DFT results

DFT-LDA predicts that TaGeSi in Cm has a formation energy of -0.4 eV per atom.